DFT results

An O atom (bonded to Ru, and to Si of the surface; one of 2 alike) of intact adsorbed RuO4 on Si(110):H with a single H on every topmost Si atom (coverage 0.80 × 10¹⁴ cm⁻²) was studied in r2SCAN on r2SCAN+rVV10 geometries (remark: at best metastable, as a reacted form is lower; a bond of the surface opens; less sure, as electrons probably drifted into a level that the hole pulls down), where its net Bader charge of the core-ionized oxygen atom, core-hole charge included equals -0.73 e and its adsorbate Bader electron gain in the core-hole state (overstates charge transfer) equals 0.30.

Within r2SCAN+rVV10, the ligand transfer Cl* + H(Me2amd) → Me2amd* + HCl (Me2amd = N,N'-dimethylacetamidinate), which hands Me2amd to a top La atom (originally bonded to 8 Cl) on (10-10) facet of LaCl3 (1.96 nm^2 surface supercell) (remark: this method missed its lab check on barriers; a lower path may exist) is found to have a reaction barrier with respect to the adsorbed reactant of 1.87 eV, an ETS − E_separated reactants of 0.38 eV, an energy barrier of the back reaction from the adsorbed products of 0.04 eV and an overall barrier including desorption (largest rise from any state to a later one) of 2.03 eV.

Within GGA-PBEsol, randomly distributed substitutional S on W sites in tungsten [Im-3m] (defect-to-lattice-site ratio 6.0:100) (remark: not fully relaxed) is found to have a typical S–S nearest-neighbor distance of 3.40 angstrom, a typical shortest S–W distance for each S atom of 2.42 angstrom and a typical W–W nearest-neighbor distance of 2.69 angstrom.

silicon carbide [F-43m] (under (001)[110] shear, all other stress components relaxed) was studied in RPBE (remark: not checked against measurements), where its engineering shear strain γ at the ideal shear strength equals 26.7 %.

Within DD-RSH-CAM, Ni on As's site in monoclinic As2Se3 [P21/c] (on the 4e site with 3 Se neighbours at a mean 2.42 Å) (remark: this charge state isn't settled) is found to have a nearest-neighbour Ni–Se distance, charge state +1 of 2.40 angstrom, an off-centre displacement of the Ni atom at charge +1 of 0.30 angstrom, a nearest-neighbour Ni–Se distance, charge state 0 of 2.43 angstrom, an off-centre displacement of the Ni atom at charge 0 of 0.46 angstrom, a nearest-neighbour Ni–Se distance, charge state -1 of 2.46 angstrom and an off-centre displacement of the Ni atom at charge -1 of 0.37 angstrom.

An O atom (bonded to 4 Zn; to 1 Ga and 3 Zn without the defect; 2.36 Å from the defect) at an O vacancy with one H 3.9 Å away (charge -1; as H on metal; the missing O was bonded to 1 Ga and 3 Zn; the metals nearest to the vacant site are Zn at 1.5 Å, Zn at 1.6 Å, Zn at 1.8 Å, Zn at 2.0 Å and Zn at 3.3 Å) in amorphous Ga-Zn mixed oxide with a molar Ga-to-Zn ratio of 1:2 was studied in HSE06 on r2SCAN geometries (remark: such values missed their lab check; a learned potential made the glass; metals trap two of the electrons, and in HSE06 such forms are almost never as stable as charge +1), where its ¹⁷O quadrupolar coupling constant C_Q equals -1.66 MHz.

Within r2SCAN+rVV10, the band of the symmetric Mo-N stretch of NH bonded to C and two Mo (mixed with the skeletal bend at C bonded to two C, Mo and N; one mode per cell) at the reacting site after the step aniline → NHPh* + H* (aniline dissociates at a bond to H) on bare Mo(110) surface (supercell cross-section 1.1 nm²) (remark: such values missed their lab check in r2SCAN+rVV10; the product may have lower forms) is found to have a ν̃_harm of 401 cm^-1 and a harmonic wavenumber with deuterium substituted for hydrogen of 390 cm^-1.

Within r²SCAN, an O atom (bonded to 3 Ga; 3.25 Å from the defect) at an O vacancy holding one H (charge +1; as H on metal; the missing O was bonded to 1 In and 2 Ga; nearest metals Ga at 1.6 Å, In at 2.3 Å, Ga at 2.7 Å, Ga at 2.9 Å and Ga at 3.2 Å) in amorphous In-Ga mixed oxide with a molar In-to-Ga ratio of 1:5 (remark: such values missed their lab check; a learned potential made the glass; includes a lasting rearrangement of the glass) is found to have a ¹⁷O quadrupolar coupling constant C_Q of 5.99 MHz and an electric field gradient asymmetry parameter of 0.23.